Computed values

| Crystal | Symmetry | System | Method | Remark | Result | observed |
|---|---|---|---|---|---|---|
| (001) rock-salt SbY surface | - | film thickness 15.3 Å | PBE | - | work function Φ 4.1 eV | - |
| LaNbO4 | I41/a | - | PBEsol | - | E_f -3.2 eV per atom | - |
| AlCuO2 | Pna21 | - | PBEsol | - | E_f -1.9 eV per atom | - |
| (100) La3Sc surface | Imm2 | film thickness 3.6 Å | PBEsol | - | avg. NN distance r_NN 3.444 angstrom; separation of the film's two opposite outermost atomic planes 2.069 angstrom; shortest interatomic distance 3.435 angstrom | - |
| SnCuO2 | P4mm | sheet, 3 layers | PBE+D3(BJ) | - | cleavage energy 0.4 J m⁻² | - |
| AlP | - | 2D sheet | SCAN | - | ionization potential (IP) 5.6 eV | - |
| LaTeF | P4/nmm | Sb substituting for Te, 1 in 8 | PBE | - | cell length a 4.293 angstrom; lattice constant c 7.755 angstrom; average bond length at the dopant site (13 nearest neighbors) 3.506 angstrom; relative change in volume per atom -0.226 % | - |
| N8Si3Zr3 | C2 | - | GLLB-SC | - | CBM effective mass 0.79 m0 | - |
| (110) bcc In surface | - | film thickness 8.1 Å | LDA | - | work function Φ 4.2 eV | In (tetragonal, I4/mmm): work function 4.12 eV |
| Al3AsGa2InP5 | Cm | - | PET-OMat-S (machine-learned potential) | - | compression modulus 72 GPa | - |
| (110) AlCuTi2 surface | Pmmm | film thickness 9.3 Å | PBE | - | work function Φ 4.3 eV | - |
| SiSn3 | Imm2 | - | PET-MAD-S 1.6 (machine-learned potential) | - | ω_max(Γ) of the simulation cell 326.4 cm-1; enthalpy of mixing ΔH_mix with respect to pure P63/mmc silicon and P63/mmc tin 99.04 meV/atom | - |
| LiNiSSe | P3m1 | (11-20) surface, 6.9 Å film | PBE+rVV10L | doubtful: it includes the strain energy of another functional's geometry | surface energy per unit area 0.7 J m⁻² | - |
| (010) Mg4Se3Te surface | Cm | film thickness 4.3 Å | LDA | - | CBM depth below vacuum 3.3 eV | - |
| Al2InO6Sc | R3 | Mo_Sc center, 1 of 4 replaced | PBE | - | substitutional energy 6.0 eV | - |
| (100) AgCu2Sn surface | Pmn21 | film thickness 4.4 Å | PBEsol | - | avg. NN distance r_NN 2.625 angstrom; separation of the film's two opposite outermost atomic planes 2.647 angstrom; shortest interatomic distance 2.544 angstrom | - |
| B2CSe | R3m | neutral B vacancy (3-fold site), 28-atom cell | r2SCAN+rVV10 | - | theoretical maximum gap around the Fermi energy 0.245 eV; theoretical electronic gap between occupied and empty levels 0.000 eV | - |
| Hf2ZrS3Se3 | - | neutral Zr-on-Hf antisite (next to 5 S and 1 Se) in a sheet, 27-atom cell | PBE | - | ionization potential (IP) 5.8 eV | - |
| LuSc2N3 | Immm | (010) surface, 4.6 Å film | PBE | - | avg. NN distance r_NN 2.167 angstrom; separation of the film's two opposite outermost atomic planes 2.404 angstrom; shortest interatomic distance 2.136 angstrom | - |
| CN3Ti4 | P4/mmm | V_Ti^× center (next to 4 C and 2 N), 32-atom supercell, elemental reference states | PBEsol | - | defect formation enthalpy ΔH_f 6.2 eV | - |
| Pb7S2Te5 | C2/m | Li_i^× center, 42-atom supercell, elemental reference states | PBEsol | doubtful | defect formation enthalpy ΔH_f -0.2 eV | - |
| AuIn2Sn2 | Aea2 | Zn substituting for Au, 25% Zn | PBE | - | DOS within ~0.4 eV of E_F 0.438 states/eV per atom | - |
| SSeW | P3m1 | As_S center (site 3 of 4), 1 of 12 replaced | PET-OMat-S+D3(BJ) (machine-learned potential) | - | substitutional energy 1.7 eV | - |
| (110) Ge4TiV surface | F222 | film thickness 8.5 Å | r2SCAN | - | surface energy per unit area 1.5 J m⁻² | - |